Computed values

r²SCAN+U run on Cu₃ZnNi₄O₁₂ [Im3̄, No. 204] finished: electrons per atom (filled shells, O 2p) = 5.0, band centre from the Fermi level (filled shells, O 2p) = -3.48 eV